Computed values

Compound & Symmetry & Functional & Result \\
\hline
FeB-type LaSi & Pnma & r2SCAN+rVV10 & bulk modulus 72 GPa \\
BaPtAs$_2$ & Cmcm & r²SCAN & formation energy -0.97 eV per atom \\
ordered ZnTe$_{0.2}$S$_{0.8}$ & I$\bar{4}$ & r²SCAN & formation energy -0.87 eV per atom \\
TiVSb$_4$(100) surface & P2/m & r²SCAN & surface energy 0.71 J/m² \\